First-principles data

- rocksalt scandium monoselenide, C atom occupying a Se lattice site, site fraction 1/16: PET-OMat-S (machine-learned potential) substitution energy 0.83 eV
- wurtzite-derived magnesium germanium nitride, Au atom occupying a Mg lattice site, site fraction 1/8: DFT (r2SCAN) substitution energy 5.67 eV
- AlHfPd₅ (P4/mmm), Cd atom occupying a Pd lattice site (12-fold site), site fraction 1/20: hybrid DFT (HSE06) substitution energy 1.26 eV
- ZnMoO4 (P2/c), Ti substituting for Zn, 1 in 4: DFT (r2SCAN) substitution energy -3.32 eV
- BaP₂V₂ (I4/mmm), Mo atom occupying a vanadium lattice site, site fraction 1/10: DFT (r2SCAN) substitution energy 0.40 eV
- CaPtAs (Pmc21), Hf substituting for Ca (next to 4 As and 6 Pt), 1 in 8: PET-OMAD-S (machine-learned potential) substitution energy 0.26 eV
- Au₃In₄ (I4̄3d), Cu atom occupying an Au lattice site, site fraction 1/12: DFT (PBEsol) substitution energy 0.78 eV
- Cu₅Pt₇ (C2), Ni atom occupying a Pt lattice site (site 3 of 5), site fraction 1/21: r2SCAN+rVV10 (remark: doubtful: it includes the strain energy of another functional's geometry) substitution energy 0.18 eV
- Ruddlesden-Popper Ba₂O₄Zr, Pt atom occupying a Zr lattice site, site fraction 1/5: DFT (PBEsol) substitution energy 8.16 eV
- chalcopyrite zinc germanium diphosphide, Si atom occupying a Zn lattice site, site fraction 1/8: PET-OMat-S (machine-learned potential) substitution energy 1.44 eV
- AgGa₄Zn₇ (P3̄m1), Li atom occupying an Ag lattice site, site fraction 1/4: hybrid DFT (HSE06) substitution energy -0.38 eV
- Au₂Ge₂ScY (P3m1), Ni atom occupying an Au lattice site (7-fold site), site fraction 1/8: DFT (r2SCAN) substitution energy -0.23 eV
- MgRh₂ (Fd3̄m), Pt atom occupying a Rh lattice site, site fraction 1/16: DFT (r2SCAN) substitution energy -0.69 eV
- AlAsGaSb (P3m1), Ge atom occupying a Sb lattice site (next to 4 Ga), site fraction 1/9: DFT (PBEsol) substitution energy 0.38 eV
- H₃NO₆Sr₂ (P6̄2m), Ba atom occupying a Sr lattice site, site fraction 1/4: hybrid DFT (HSE06) (remark: doubtful: it includes the strain energy of another functional's geometry) substitution energy 0.20 eV
- B2 ZnZr, Ga atom occupying a Zn lattice site, site fraction 1/16: SG4 (remark: doubtful: it includes the strain energy of another functional's geometry) substitution energy -0.56 eV